DFT results

The reaction Ru(chd)(CO)2* + H2 → Ru(chd)(CO)2(H2) (which leaves the surface) on amorphous HfO2 at an OH density of 6.7 per nm² with adsorbed Ru(chd)(CO)2*, formed by loss of CO from Ru(chd)(CO)3 (1.19 nm² cell, gas at 10 Pa) was studied in transition-state theory on rev-vdW-DF2//r²SCAN+rVV10 (remark: not checked against measurements; one patch of a glass that a learned potential made), where its Arrhenius Ea of the reaction from the adsorbed state at 250 °C equals 0.50 eV, its log10 of the surface reaction rate constant relative to the adsorbed state, k in s⁻¹, T = 250 °C equals 7.4, its log10 of the rate constant of the reverse reaction in s⁻¹ at 250 °C equals 9.3, its Arrhenius activation energy for desorption of the gaseous product at 250 °C equals 0.62 eV, its log10 of the desorption rate constant of the gaseous product in s⁻¹ at 250 °C equals 11.7 and its log10 of the reactive uptake coefficient at 250 °C equals -5.7.
Within transition-state theory on rev-vdW-DF2//r²SCAN+rVV10, the reaction MoCl5 → MoCl4* + Cl* at a full inhibitor layer of p-toluidine (bound by toluidine → C7H8N* + ½ H2; 5.6 per nm²) on bare TiN(100) (1.78 nm² cell, gas at 10 Pa) (remark: not checked against measurements; from a constrained structure, not a true saddle; the adsorbed precursor is ionized, so this holds only at about one per cell; the top may be a constrained point on the way into the layer; with estimated vibrations) is found to have an Arrhenius Ea of the reaction from the adsorbed state at 400 °C of 7.17 eV and a log10 of the surface reaction rate constant relative to the adsorbed state, k in s⁻¹, T = 400 °C of -42.9.
The reaction O-H* + TiBr4 → O-TiBr3* + HBr at a full inhibitor layer of (dimethylamino)trimethylsilane (bound by SiMe3(NMe2) + H* → SiC3H9* + C2H7N; 2.8 per nm²), less one molecule per cell, on amorphous SiO2 with 4.1 OH per nm² (1.45 nm² cell, gas at 10 Pa) was studied in transition-state theory on optB88-vdW//r²SCAN+rVV10 (remark: not checked against measurements; one patch of a glass that a learned potential made; the slab has a lower form; with estimated vibrations), where its Arrhenius Ea of the reaction from the adsorbed state at 400 °C equals 0.68 eV, its log10 of the surface reaction rate constant relative to the adsorbed state, k in s⁻¹, T = 400 °C equals 7.7, its log10 of the rate constant of the reverse reaction in s⁻¹ at 400 °C equals 9.2, its Arrhenius activation energy for desorption of the gaseous product at 400 °C equals 0.28 eV, its log10 of the desorption rate constant of the gaseous product in s⁻¹ at 400 °C equals 12.9 and its log10 of the reactive uptake coefficient at 400 °C equals -5.0.
The reaction C3H7O* + H2 → iPrOH + H* at a full inhibitor layer of isopropanol (bound by iPrOH → C3H7O* + ½ H2; 3.4 per nm²) on bare Cu(111) (1.48 nm² cell, gas at 10 Pa) was studied in transition-state theory on optB88-vdW//r²SCAN+rVV10 (remark: r2SCAN+rVV10 missed its lab check on layers' densities and losses), where its Arrhenius Ea of the reaction from the adsorbed state at 250 °C equals 0.57 eV, its log10 of the surface reaction rate constant relative to the adsorbed state, k in s⁻¹, T = 250 °C equals 5.6, its log10 of the rate constant of the reverse reaction in s⁻¹ at 250 °C equals 6.0, its Arrhenius activation energy for desorption of the gaseous product at 250 °C equals 0.53 eV, its log10 of the desorption rate constant of the gaseous product in s⁻¹ at 250 °C equals 11.0 and its log10 of the reactive uptake coefficient at 250 °C equals -7.7.